* scheelite-type zirconium orthogermanate, (001)-oriented surface, 5.3 Å slab: r2SCAN meta-GGA EA 3.4 eV
* wurtzite zinc monoselenide, (11-20)-oriented surface, 4.0 Å slab: DFT (PBEsol) calculated VBM–CBM gap 2.8 eV; vs experiment: bulk ZnSe (wurtzite, P63mc): band gap = 2.8 eV (0 K, direct)
* beta-trisilicon tetranitride (P6_3/m), (0001)-oriented surface, 5.9 Å slab: DFT-LDA IP 6.3 eV
* InGa3Al2P2As4 (P1), neutral Al vacancy (site 1 of 4), 24 atoms per supercell: r2SCAN meta-GGA (remark: doubtful: the moment doesn't fit the electron count, so bands are partly filled on this k-mesh) calculated largest gap near EF 1.115 eV, calculated E_LUMO − E_HOMO 0.000 eV
* ordered YSc0.5In1.5N3 (C2), C atom occupying a N lattice site (site 3 of 3), with 16.7% carbon: DFT (PBEsol) (remark: doubtful: the moment doesn't fit the electron count, so bands are partly filled on this k-mesh) net spin magnetic moment per cell 0.888 μB, maximum site-projected spin moment 0.236 μB
* Co2AgCu (Cm), (010)-oriented surface, 3.9 Å slab: vdW-DF-cx mean density of states in a window of roughly ±0.2 eV centred on EF 1.072 states/eV per atom, spin polarization near the Fermi level -72.64 %, maximum site-projected spin moment 1.875 μB
* NbMoAs2 (P2_1/m): DFT (PBE) calculated VBM–CBM gap 0.0 eV
* ZrSn2S6 (C2/m), two-dimensional (2D) nanosheet, 1L: HSE06@PBE IP 7.2 eV